Simulation summary

RPBE//r²SCAN+rVV10 predicts that the reaction S(surface) + 1/2 F2(g) → F(surface) + 1/2 S2(g) on F-doped monolayer MoS2, F substituting for S at 8.6 nm⁻² (in-plane supercell area: 1.40 nm2) (remark: not checked against measurements; a rebuilt layer, which a real surface needn't reach) has an average ΔE of reaction over the coverage range from zero to the present coverage of -0.58 eV.
r²SCAN+rVV10 predicts that the reaction HF(g) → HF(surface, split or whole) on fluorinated rutile-phase TiO2(110) in a rearranged configuration with bridging and terminal fluorine, at an adsorbed HF loading of 3.5/nm² (in-plane supercell area: 1.15 nm2) (remark: not checked against measurements; a rebuilt layer, which a real surface needn't reach; sensitive to the slab's thickness) has an average ΔE of reaction over the coverage range from zero to the present coverage of -0.95 eV and a mean differential reaction energy over the coverage step from 1.7 per nm² to this coverage of -0.95 eV.